Calculated properties

SiMe2(NMe2)2 adsorbed on Ru(0001), with a quarter layer of O in hcp hollows (2×2), undissociated, 0.99 molecules/nm² by r2SCAN+rVV10 -> shortest adsorbate–surface H–Ru distance 1.94 angstrom, largest C-H bond length change upon adsorption 0.062 angstrom, largest C-N bond length change upon adsorption -0.032 angstrom, largest Si-N bond length change upon adsorption 0.025 angstrom
Cu(111) with adsorbed CHC(CF2)O by RPBE//rev-vdW-DF2 (remark: the same calculation in rev-vdW-DF2 missed its lab check) -> reaction energy of formation from gaseous CH4, H2O, HF and H2 8.05 eV
an O vacancy in amorphous In-Ga oxide (In:Ga = 1:2), mean over 9 sites with 1 In + 2 Ga around the O site, Fermi level at the conduction band minimum, against ½O2 by DFT-HSE06 (remark: a learned potential made the glass; not checked against measurements; some of its traps are shallow in r2SCAN, and may ionise in a larger cell) -> ΔEf (charge 0) 3.67 eV
β-Si3N4(0001) slab terminated by 6.0 NH2 and 6.0 NH per square nanometer of surface, Mo atom (in F4H2MoN; bonded to 4 F and N, and to N of the surface) of the adsorbed product of the step N-MoF5* + NH3 → N-MoF4(NH2)* + HF (earlier: MoF6 binds at N-H and loses F as HF), at a coverage of 0.67/nm² by r2SCAN ΔSCF on r2SCAN+rVV10 geometries (remark: its lab check passed, but had no case like this; its calibration, in a metal, may not carry over; the product may have lower forms; less sure, as electrons probably drifted into a level that the hole pulls down; functionals disagree widely; less sure for a transition metal in a compound) -> BE(Mo 3d5/2) relative to E_vac of the surface prior to adsorption (single-line experimental calibration) 235.75 eV